First-principles data

formula & space group & case & method & remark & result \\
\hline
wurtzite GaN with As on 4.17% of the anion sites & - & stress-free, Ga48N46As2 cell & DFT (LDA) & not checked against measurements & electromechanical coupling kt² 1.7 % \\
alpha-quartz GeO2 & P3121 & Hf on Ge's site next to a vacancy of Ge, in its lowest form at each charge & DFT (r2SCAN) & not checked against measurements & lowest principal value of the elastic dipole (positive if it expands the crystal) (charge 0) -11.3 eV; middle principal value of the elastic dipole (positive if it expands the crystal) (charge 0) -3.4 eV; highest principal value of the elastic dipole (positive if it expands the crystal) (charge 0) 5.7 eV \\